Calculated properties

HSE06 on r2SCAN geometries gives an O atom (bonded to 3 In; 3.12 Å from the defect) at interstitial H (charge -1; as a hydroxyl; nearest metals Ga at 2.4 Å, Ga at 2.4 Å, In at 2.6 Å, In at 2.7 Å and In at 2.9 Å) in a-InGaZnO₄ (cooling rate 3 K/ps) (remark: such values missed their lab check; a learned potential made the glass; metals trap two of the electrons, and in HSE06 such forms are almost never as stable as charge +1) a ¹⁷O quadrupole coupling constant (C_Q) of 4.53 MHz.